{"compound": "Zr on the Hf sublattice at the 180° domain boundary on (100) in polar orthorhombic HfO2 (Pca2_1, No. 29)", "system": "with the tetragonal pattern reversed and the polar layers in register, charge 0, defect at (0, 0, 0) of the non-polar parent's cell, one defect per 51 Å² of wall", "method": "r2SCAN+rVV10", "shortest bond of Zr (at its best place at the wall) [Å]": 2.03, "Bader charge of Zr (at its best place at the wall) [e]": 2.68, "shortest bond of Zr (in its preferred domain) [Å]": 2.03, "Bader charge of Zr (in its preferred domain) [e]": 2.69}